DFT results

crystal & symmetry & case & method & remark & defect–dislocation binding energy at E_F = E_V + 0.76 eV, positive for attraction [eV] & defect–dislocation binding energy at E_F = E_V + 2.61 eV, positive for attraction [eV] \\
\hline
silicon carbide (SiC) & P63mc & Si vacancy at the Si core of the basal 90° Shockley partial, 4H polytype, Burgers vector 1/3⟨1-100⟩, line along ⟨11-20⟩, glide plane (0001), core structure: glide set, with the single-period reconstruction, one defect per 12.3 Å of line & HSE06 on r2SCAN geometries & the same calculation in r2SCAN missed its lab check in Si; may include the metastable core's own relaxation; a neighbour fills the vacancy at the core or in the bulk & 3.63 & 3.84 \\